crystal; method; remark; φ_Bn [eV]; φ_Bp [eV]
B2 YAg(111) on a rhombohedral SmSI(0001) substrate; r²SCAN+rVV10 with HSE06 band edges; "this method failed a lab check: a barrier's change between two metals on one substrate; 4f levels left out"; 0.33; 2.85
cubic MgPd(110) on a cubic PtP₂(110) substrate; r²SCAN+rVV10 with HSE06 band edges; this method failed a lab check: a barrier's change between two metals on one substrate; 1.02; 0.74
Zr₃Ga₂/SiGe(100); r²SCAN with HSE06 band edges; this method failed its lab check; 0.39; 0.64
ZrVSi on Cd2SeTe(001); r²SCAN with HSE06 band edges; this method failed its lab check; -0.01; 1.10
hexagonal Sc₅Ge₃(10-11) on a monoclinic In₆S₇(001) substrate; r²SCAN+rVV10 with HSE06 band edges; this method failed a lab check: a barrier's change between two metals on one substrate; -0.01; 0.72
Rh2Si on Si(001), with segregated Zr; r²SCAN with HSE06 band edges; this method failed its lab check; 0.62; 0.50
tetragonal WSi₂(001) on a hexagonal BaNiO₃(11-20) substrate; r²SCAN+rVV10 with HSE06 band edges; this method failed a lab check: a barrier's change between two metals on one substrate; 0.37; 2.83
IrGe on Ge(111); r²SCAN with HSE06 band edges; -; 0.69; -0.04